Computed values

At the GGA-PBEsol level, CdHg2TeSSe in P21 shows a bulk modulus of 50 GPa.